HgAgOBr [P2<sub>1</sub>/c, no. 14] by r²SCAN+rVV10 → volume per atom 21.3 Å^3/atom